{"formula": "bare CoSi2(111), ending in a Si-Co-Si trilayer", "case": "surface Co atom (bonded to 7 Si, and to S of the adsorbate; 0.2 Å below the adsorbate-free surface's top heavy atom) beside intact adsorbed SOCl2, coverage 0.91 per nm²", "xc": "RPBE ΔSCF on r²SCAN+rVV10 geometries", "remark": "its lab check passed, but had no case like this; its calibration, in a metal, may not carry over; at best metastable, as a reacted form is lower", "core-level Co 2p3/2 binding energy (from the Fermi level, calibrated to one measured line) [eV]": 778.69}
{"formula": "bare Co(0001)", "case": "surface Co atom (bonded to 9 Co, and to F of the adsorbate; 0.1 Å above the adsorbate-free surface's top heavy atom; one of 7 alike) beside reacted SF6 (split into F4S (on Co) and 2 × F (on Co)), coverage 1.19 per nm²", "xc": "PBEsol ΔSCF on r²SCAN+rVV10 geometries", "remark": "its lab check passed, but had no case like this; its calibration, in a metal, may not carry over; other products may be lower; about the mean of a spin-split line", "core-level Co 2p3/2 binding energy (from the Fermi level, calibrated to one measured line) [eV]": 778.14}